Simulation summary

formula, symmetry, system, functional, remark, result
individual Pd atom on the (10-10) surface of Ru, -, -, transition-state theory on PBEsol, the same calculation in r2SCAN+rVV10 missed its lab check on barriers, site-to-site jump frequency per path along the second-easiest direction at 25 °C 5.7e-09 s⁻¹; site-to-site jump frequency per path along the second-easiest direction at 100 °C 7.7e-05 s⁻¹; site-to-site jump frequency per path along the second-easiest direction at 250 °C 4.0 s⁻¹; site-to-site jump frequency per path along the second-easiest direction at 400 °C 1600 s⁻¹
elementary step *HCOOH → *CHOH + *O on Ir(211) in the presence of 1.6 adsorbed MeCp per nm², -, 1.82 nm² of surface per periodic cell, harmonic transition-state theory on optB88-vdW//rev-vdW-DF2, the same calculation in rev-vdW-DF2 missed its lab check on clean surfaces' barriers; any barrier to entering the layer is left out, "base-10 logarithm of the reaction probability per incident gas molecule at 300 °C, if not blocked by the layer -0.1"
elementary step H2* + O* → OH* + H* on RuAl(110) with mixed Al/Ru termination, -, -, RPBE//rev-vdW-DF2, not checked against measurements, reaction energy at infinite separation of the adsorbed species 0.04 eV
ordered Mg0.5Zn0.5Se, "P-4m2, tetragonal", "Au_Zn, alloy with ordered site occupancies", hybrid DFT (HSE06), -, FWHM at 300 K of the luminescence from electron capture by a centre of charge 0 0.29 eV
NbB2, "P6/mmm, hexagonal", "H_i, most favorable position, H 1-fold coordinated by B", DFT (r2SCAN), "the real crystal is probably full of vacancies, unlike this ideal one", minimum H-B distance 1.42 Å; H offset from the nearest ideal B position 1.36 Å
alpha-Al2O3, -, "Hf_Al-V_Al, charge +1, spin 3/2, about C1 symmetry, nucleus: Al with 6 O at 1.83 to 1.96 Å, 3.71 Å from the atom with the most spin", PBEsol on HSE06 geometries, the ground state is unsure, ²⁷Al quadrupolar coupling constant -2.68 MHz; net unpaired spin inside the atomic Voronoi polyhedron -0.007 electrons
"Hf/GaSe monolayer with one upper-face Se monovacancy (one Hf atom, no substrate)", -, "relaxed adsorption geometry, approach from above, periodic sheet of 63 atoms", r2SCAN+rVV10, -, HOMO energy referenced to vacuum at the atom-bearing face -5.13 eV; ε_LUMO relative to E_vac on the atom's side -3.87 eV
CF3 adsorbed on bare monoclinic ZrO2(-111), -, "coverage 0.75 per nm², intact", r2SCAN+rVV10, "at best metastable, as a reacted form is lower in r2SCAN+rVV10", "slab deformation energy 2.63 eV; distortion energy of the adsorbate, E_dist,ads 0.36 eV; adsorbate-surface interaction energy relative to the deformed fragments -4.56 eV; nonlocal dispersion component of E_ads -0.26 eV; ΔZPVE upon adsorption 0.07 eV; highest harmonic ν̃ of the adsorbate 1366 cm⁻¹"
hydroxylated m-HfO2(-111) with 2.3 terminal and 2.3 bridging OH groups per nm², -, "band of the Si-N stretch of N bonded to two C, Hf and Si (mixed with the symmetric Si-C stretch of CH3 bonded to Si; one mode per cell) at the reacting site after the step O-H* + SiMe2(NMe2)2 → O-SiMe2(NMe2)* + HNMe2, cell covering 1.3 square nanometres", r2SCAN+rVV10, such values missed their lab check in r2SCAN+rVV10; the product may have lower forms, harmonic frequency 607 cm⁻¹; harmonic wavenumber after deuteration (H → D) 538 cm⁻¹
reaction Hf(N(CH3)2)2(NH3)(Cp)* → Hf(HN(CH3)2)(N(CH3)2)(NH2)(Cp)* on Hf/N-terminated HfN(100), -, -, RPBE//rev-vdW-DF2, this method puts whole depositions too far uphill, reaction energy at infinite separation of the adsorbed species -0.65 eV
fifth transition state in the aqueous cleavage of the Si-N bond of SiCl(OH)2-NHSiH3 (a cluster model of nitride with leftover Cl) by HF with H3PO4, -, "3 further explicit waters, etchant at 1 mol/L, its parts already together, associative path; at this point: Si-N breaks", ωB97M-V/SMD//B3LYP-D4, -, Wiberg bond index of the Si–N bond to the leaving group 0.07; IAO charge on the central Si atom 1.82 e; IAO atomic charge on the departing N atom -1.02 e
amorphous InGaO_x (In/Ga = 1/1), -, "In atom (bonded to 5 O; 2.95 Å from the defect) at an O vacancy holding two H (charge +2; as one H on metal and a hydroxyl; the missing O was bonded to 2 In and 1 Ga; nearest metals Ga at 1.8 Å, In at 2.3 Å, In at 2.9 Å, In at 3.7 Å and Ga at 3.7 Å)", HSE06 on r2SCAN geometries, "such values missed their lab check, which had only other elements; a learned potential made the glass", C_Q (e²qQ/h) of ¹¹⁵In 403 MHz
clean (10-10)-oriented slab of wurtzite ZnO, -, "ligand transfer O* + SOBr2 → O-SOBr* + Br*, which hands Br to a top Zn atom (originally bonded to 3 O), simulation cell with a 1.34 nm² cross-section parallel to the surface", HSE06-D3(BJ)//r2SCAN+rVV10, not checked against measurements; other bonds change too, energy change from the separated reactants to the product -3.30 eV
clean Cu(111), -, "Zn atom (bonded to 3 Cu of the surface) of the adsorbed product of the step ZnEt* → Zn* + Et* (earlier: ZnEt2 dissociates at its bond to Et), surface coverage 1.14 nm⁻²", r2SCAN ΔSCF on r2SCAN+rVV10 geometries, "its lab check passed, but had no case like this; its calibration, in a metal, may not carry over; the product may have lower forms", "Zn 2p3/2 core-level binding energy (CLBE, Fermi-level reference, aligned to one measured peak) 1021.47 eV"
gaseous Hf(NMe2)2(OEt), -, name: bis(dimethylamido)(ethoxo)hafnium, G0W0@ωB97X-D3(BJ)//ωB97X-D3(BJ), not checked against measurements, "vertical ionization energy from occupied level 13 (counted from the HOMO, degenerate levels as one) 15.3 eV; vertical ionization energy from occupied level 14 (counted from the HOMO, degenerate levels as one) 15.3 eV; vertical ionization energy from occupied level 15 (counted from the HOMO, degenerate levels as one) 15.6 eV; vertical ionization energy from occupied level 16 (counted from the HOMO, degenerate levels as one) 15.9 eV; vertical ionization energy from occupied level 17 (counted from the HOMO, degenerate levels as one) 16.0 eV; vertical ionization energy from occupied level 18 (counted from the HOMO, degenerate levels as one) 19.7 eV"
"SiO2(101) (α-cristobalite, 4.9 single silanols/nm²)", -, "band of the O-H stretch of OH bonded to Hf (the 3rd highest in wavenumber of 3 such; one mode per cell) at the reacting site before the step Hf-O-H* + TiCl4 → Hf-O-TiCl3* + HCl (earlier: HfCl4 binds at O-H and loses Cl as HCl, then H2O replaces the grafted group's Cl with OH, releasing HCl (three times)), cell covering 1.6 square nanometres", r2SCAN+rVV10, not checked against measurements, surface-normal component of the infrared intensity per cell 20 km/mol
amorphous GaZnO_x (Ga/Zn = 1/1), -, "O atom (bonded to 2 Ga and 1 Zn; 3.16 Å from the defect) at interstitial H (charge -1; as a hydroxyl; nearest metals Zn at 2.4 Å, Zn at 2.5 Å, Ga at 2.6 Å, Zn at 2.7 Å and Ga at 2.9 Å)", HSE06 on r2SCAN geometries, "such values missed their lab check; a learned potential made the glass; metals trap two of the electrons; the sign means little, as η is near 1", ¹⁷O C_Q -5.72 MHz
gas-phase reaction Rh(hfac)(CO)2 + HI → RhI(CO)2 + Hhfac, -, "Hhfac: hexafluoroacetylacetone (enol), hfac: hexafluoroacetylacetonate", ωB97M-V//ωB97X-D3(BJ), -, Eckart tunneling coefficient of the highest-lying transition state at 100 °C 0.98; Eckart tunneling coefficient of the highest-lying transition state at 200 °C 0.98; Eckart tunneling coefficient of the highest-lying transition state at 300 °C 0.98; Eckart tunneling coefficient of the highest-lying transition state at 400 °C 0.99
Si-site P complexed with H in the vicinity of the Si(001)–Si3N4 interface, -, "Si side of interface 1, d = 1.2 Å", DFT (r2SCAN), one site in one model; not checked against measurements, "dissociation energy for release of a free H atom, defect charge q = +1 in both initial and final states 1.69 eV; dissociation energy for release of a free H atom, defect charge q = 0 in both initial and final states 3.09 eV; binding energy E_b with respect to a free H atom (E_F at the Si VBM, E_b > 0 if bound) 1.94 eV; H binding energy with respect to the isolated atom, Fermi energy at the centre of the Si band gap (positive if binding is favourable) 2.31 eV; binding energy E_b with respect to a free H atom (E_F at the Si CBM, E_b > 0 if bound) 2.69 eV"
amorphous La2O3, -, "reaction La-O + CH3OH → La-OCH3 + H-O of one molecule with one La-O bond, mean over 2 typical bonds", r2SCAN+rVV10, this method missed its lab check on reaction energies; a learned potential made the glass; the search is unsure in glasses with a metal; many such bonds gave no path; at some sites the attacked bond doesn't fully break; at some sites the search may have missed a lower form, "energy change on reaction, starting from the free gas and the gas-free glass (negative when favoured) 0.37 eV"
"octafluorocyclobutane adsorbed on GaN(0001), with OH on three in four of the top Ga atoms and H2O on the rest", -, "non-dissociative adsorption, θ = 0.95 nm⁻²", ωB97M-V//r2SCAN+rVV10, "not checked against measurements; the slab has an unscreened polarization field; the surface is metastable, as it has a lower form", "energy of adsorption, negative when adsorption is favorable -0.38 eV"
gas-phase dissociative ionization e⁻ + VO(OEt)3 → V(OEt)3⁺ + O + 2 e⁻, -, -, r2SCAN-D4//ωB97X-D3(BJ), not checked against measurements, thermochemical reaction threshold ΔE(0 K) 12.80 eV
NiSi, "Pnma, orthorhombic", "Ge–O complex, with Ge substituting for Si and O sitting off-center in the Ni vacancy,, MnP-type structure, 96-site supercell", PBEsol on rescaled r2SCAN geometries, not checked against measurements; may include binding to the vacancy beside O, binding energy E_b in the most energetically favorable arrangement identified (positive values indicate attraction) 0.270 eV
S segregated at the Σ5 (210)[001] symmetric tilt grain boundary in bcc W, -, solute concentration at the boundary of 1 atom/0.90 nm², RPBE, only its sign in r2SCAN was checked against measurements, "solute-induced change in the work of separation per solute atom in the Rice-Wang model, solute staying where cleavage leaves it (negative = embrittling) -2.37 eV"